Crystal & Symmetry & Case & Theory & Remark & Result \\
\hline
diamond-cubic Ge & Fd-3m & C on Ge's site next to a vacancy of Ge, in its lowest form at each charge & HSE06 & the spin is unsure & (-1/-2) charge transition level above the VBM at -1.5% hydrostatic volume change 0.456 eV; (-1/-2) charge transition level above the VBM at +1.5% hydrostatic volume change 0.468 eV; charge transition level ε(-1/-2) relative to the VBM at -2% biaxial strain in the (001) plane, most favorable defect orientation 0.246 eV; charge transition level ε(-1/-2) relative to the VBM at +2% biaxial strain in the (001) plane, most favorable defect orientation 0.236 eV; (-1/-2) charge transition level above the VBM at -1% strain under uniaxial stress along [110], most favorable defect orientation 0.349 eV; (-1/-2) charge transition level above the VBM at +1% strain under uniaxial stress along [110], most favorable defect orientation 0.422 eV \\
4H-SiC & P63mc & As on Si's site next to Cl on C's site, in its lowest form at each charge & HSE06 & not checked against measurements & (+1/0) charge transition level above the VBM at -1.5% hydrostatic volume change 2.491 eV; (+1/0) charge transition level above the VBM at +1.5% hydrostatic volume change 2.453 eV; thermodynamic transition level ε(+1/0) relative to the valence band maximum under -2% biaxial strain in the (001) plane 2.448 eV; thermodynamic transition level ε(+1/0) relative to the valence band maximum under +2% biaxial strain in the (001) plane 2.299 eV; (+1/0) charge transition level above the VBM at -1% strain under uniaxial stress along [100], most favorable defect orientation 2.400 eV; (+1/0) charge transition level above the VBM at +1% strain under uniaxial stress along [100], most favorable defect orientation 2.411 eV \\
zircon (ZrSiO4) & - & fluorine atom occupying an oxygen lattice site next to a phosphorus atom occupying a silicon lattice site, ground-state structure at each charge state q & HSE06 & the pair may not be bound; not checked against measurements & (+2/0) charge transition level above the VBM at -1.5% hydrostatic volume change 3.896 eV; (+2/0) charge transition level above the VBM at +1.5% hydrostatic volume change 3.883 eV; thermodynamic transition level ε(+2/0) relative to the valence band maximum under -2% biaxial strain in the (001) plane 3.839 eV; thermodynamic transition level ε(+2/0) relative to the valence band maximum under +2% biaxial strain in the (001) plane 3.933 eV; (+2/0) charge transition level above the VBM at -1% strain under uniaxial stress along [100], most favorable defect orientation 3.885 eV; (+2/0) charge transition level above the VBM at +1% strain under uniaxial stress along [100], most favorable defect orientation 3.907 eV \\
rhombohedral LaAlO3 & - & nickel atom occupying an aluminum lattice site, ground-state structure at each charge state q & HSE06 & rough, as the host's stress is far from linear; the supercell may bias an open shell's anisotropy; not checked against measurements & (+1/0) charge transition level above the VBM at -1.5% hydrostatic volume change 1.324 eV; (+1/0) charge transition level above the VBM at +1.5% hydrostatic volume change 1.213 eV; thermodynamic transition level ε(+1/0) relative to the valence band maximum under +2% biaxial strain in the (001) plane 1.069 eV; (+1/0) charge transition level above the VBM at -1% strain under uniaxial stress along [100], most favorable defect orientation 1.169 eV; (+1/0) charge transition level above the VBM at +1% strain under uniaxial stress along [100], most favorable defect orientation 1.204 eV \\
AlN & - & carbon atom occupying a nitrogen lattice site next to a magnesium atom occupying an aluminum lattice site, ground-state structure at each charge state q & HSE06 & the pair may not be bound; not checked against measurements & (-1/-2) charge transition level above the VBM at -1.5% hydrostatic volume change 3.074 eV; (-1/-2) charge transition level above the VBM at +1.5% hydrostatic volume change 3.039 eV; thermodynamic transition level ε(-1/-2) relative to the valence band maximum under -2% biaxial strain in the (001) plane 3.246 eV; thermodynamic transition level ε(-1/-2) relative to the valence band maximum under +2% biaxial strain in the (001) plane 2.804 eV; (-1/-2) charge transition level above the VBM at -1% strain under uniaxial stress along [100], most favorable defect orientation 3.099 eV; (-1/-2) charge transition level above the VBM at +1% strain under uniaxial stress along [100], most favorable defect orientation 3.013 eV \\
GaAs & - & gallium-on-arsenic antisite defect next to a silicon atom occupying an arsenic lattice site, ground-state structure at each charge state q & HSE06 & the spin is unsure & (0/-1) charge transition level above the VBM at -1.5% hydrostatic volume change 0.334 eV; (0/-1) charge transition level above the VBM at +1.5% hydrostatic volume change 0.342 eV; charge transition level ε(0/-1) relative to the VBM at +2% biaxial strain in the (001) plane, most favorable defect orientation 0.236 eV; (0/-1) charge transition level above the VBM at -1% strain under uniaxial stress along [110], most favorable defect orientation 0.260 eV; (0/-1) charge transition level above the VBM at +1% strain under uniaxial stress along [110], most favorable defect orientation 0.327 eV \\
HfZrO4 & Pc & Al on Zr's site next to Ti on Hf's site, an ordered alloy, in its lowest form at each charge & HSE06 & the pair may not be bound; the supercell may bias an open shell's anisotropy; a doubtful electronic state; it may have changed its form; not checked against measurements & (-2/-3) charge transition level above the VBM at -1.5% hydrostatic volume change 5.322 eV \\
diamond cubic Si & Fd-3m & S on Si's site next to Zn on Si's site, in its lowest form at each charge & HSE06 & - & (+1/0) charge transition level above the VBM at -1.5% hydrostatic volume change 0.026 eV; (+1/0) charge transition level above the VBM at +1.5% hydrostatic volume change 0.046 eV; charge transition level ε(+1/0) relative to the VBM at -2% biaxial strain in the (001) plane, most favorable defect orientation 0.020 eV; (+1/0) charge transition level above the VBM at -1% strain under uniaxial stress along [110], most favorable defect orientation 0.018 eV; (+1/0) charge transition level above the VBM at +1% strain under uniaxial stress along [110], most favorable defect orientation 0.028 eV \\